rock salt zirconium carbide in Fm-3m, B_C defect, 1 in 16 / r2SCAN / energy of substitution: 1.30 eV
Sr4SbP2 in I-42d, In_Sb defect, 1 in 4 / r2SCAN / energy of substitution: 0.98 eV
Cu2Al2STe3 in C2, Cl substituting for S, 1 in 4 / r2SCAN / energy of substitution: 1.94 eV
B1 scandium monosulfide, Cu_Sc defect, 1 in 16 / r2SCAN (remark: doubtful) / energy of substitution: 2.67 eV
Sr2CoO2Br2 in I4/mmm, N substituting for O, 1 in 10 / LDA (remark: doubtful: it includes the strain energy of another functional's geometry) / energy of substitution: 2.84 eV
Sr2CuSi in R3m, Ca_Sr defect (site 2 of 2), 1 in 26 / PET-OMAD-S (machine-learned potential) / energy of substitution: -0.65 eV
Ti2AlC MAX phase, Mo_Ti defect, 1 in 16 / HSE06 (remark: doubtful: it includes the strain energy of another functional's geometry) / energy of substitution: 0.80 eV
LaAuSb in P6_3/mmc, Pb_Sb defect, 1 in 12 / vdW-DF2 (remark: doubtful: it includes the strain energy of another functional's geometry) / energy of substitution: 0.94 eV